DFT results

## Zn2ScAu (space group Fm-3m)
PET-MAD-S 1.6 (machine-learned potential) results
lowest optical phonon at the zone centre (negative if imaginary): 113.9 cm⁻¹

## ordered In0.5Ga0.5S0.25Se0.75 (space group P3m1), (0001) plane strained biaxially by +4.5%, remaining dimensions unchanged
PET-OMat-S+D3(BJ) (machine-learned potential) results
lowest optical phonon at the zone centre (negative if imaginary): 15.91 cm⁻¹

## Nb3ZrO8 (space group Pmm2)
MACE-MPA-0 (machine-learned potential) results
lowest optical phonon at the zone centre (negative if imaginary): -25.91 cm⁻¹

## AgTi (space group P4/nmm)
PBEsol results
lowest optical phonon at the zone centre (negative if imaginary): 142.7 cm⁻¹

## hexagonal WS2
rVV10 results
lowest optical phonon at the zone centre (negative if imaginary): 23.95 cm⁻¹

## SnMgN2 (space group R3m), constrained to the MgGeN2 lattice
r²SCAN results
lowest optical phonon at the zone centre (negative if imaginary): 82.66 cm⁻¹

## CSi3 (space group P3m1), +1% uniaxial strain parallel to [0001]
Tersoff (force field) results
lowest optical phonon at the zone centre (negative if imaginary): 202.4 cm⁻¹

## Pb8SeTe7 (space group C2/m)
PET-MAD-S 1.6 (machine-learned potential) results
lowest optical phonon at the zone centre (negative if imaginary): 22.06 cm⁻¹

## Cs4Au6S5 (space group P31m), +1.5% uniaxial strain along [0001], other dimensions held
r²SCAN results
lowest optical phonon at the zone centre (negative if imaginary): 22.99 cm⁻¹
mean electronic relative permittivity: 4.078
long-wavelength refractive index (mean over directions): 2.019
birefringence (extraordinary less ordinary index): -0.253

## 3C-SiC (space group F-43m), -1.2% uniaxial strain along [001]
EDIP (force field) results
lowest optical phonon at the zone centre (negative if imaginary): 1087 cm⁻¹

## BiAg3Se3 (space group R3c)
PET-OMat-S+D3(BJ) (machine-learned potential) results
lowest optical phonon at the zone centre (negative if imaginary): 16.79 cm⁻¹

## Al2PAs (space group R3m), +3.6% biaxial strain in the (0001) plane
PBEsol results
lowest optical phonon at the zone centre (negative if imaginary): 88.19 cm⁻¹
mean electronic relative permittivity: 9.210